Fe2Mn5Cr [I4/mmm] | DFT-r2SCAN | interband contribution to ε2 at 0.5 eV: 32 | interband contribution to ε2 at 0.75 eV: 25 | interband contribution to ε2 at 1 eV: 30 | interband contribution to ε2 at 1.25 eV: 36 | interband contribution to ε2 at 1.5 eV: 38 | interband contribution to ε2 at 2 eV: 31
AuLa6S5 [C2/m] | r²SCAN+rVV10 | interband contribution to ε2 at 3 eV: 4.2 | interband contribution to ε2 at 5 eV: 4.7
Ca2Pd4GaGe3 [P-4m2] | DFT-r2SCAN | interband contribution to ε2 at 3 eV: 4.2 | interband contribution to ε2 at 5 eV: 6.4
Al5Y3 [Cmcm] | DFT-r2SCAN | interband contribution to ε2 at 3 eV: 13 | interband contribution to ε2 at 5 eV: 8.8